Calculations on tetragonal VNi3(112) on orthorhombic MgGeN2(100) with r2SCAN+rVV10 (remark: this method failed a lab check: work of separation) yield a work of separation of 3.13 J/m².
With r2SCAN+rVV10 with HSE06 band edges, we obtain for Al(001) on BeO(10−10) an electron barrier of 4.25 eV.
With HSE, we obtain for a tetragonal InGaSb2(112) [zincblende (110)]/chalcopyrite CuInTe2(110) heterostructure, lattice match 2 (remark: not checked against measurements) a valence offset (film less substrate) of 0.43 eV and a conduction offset (film less substrate) of -0.29 eV.
In the lab, Ru on CdS shows a Schottky barrier for electrons of 0.75 eV (n-type, in hydrogen atmosphere). Calculations on Ru/CdS(10-10) with r2SCAN with HSE06 band edges (remark: this method failed a lab check: a barrier's change between two contacts on one III–V crystal; this method failed a lab check: a barrier's change between two nitrides or other such compounds on Si or Ge) yield an electron barrier of -0.03 eV and a hole barrier of 2.20 eV.